Calculated properties

When Ca2AgCuS2F2 (#115) is calculated with PBEsol (remark: doubtful), the orientationally averaged effective hole mass (harmonic average) is 0.845 mₑ.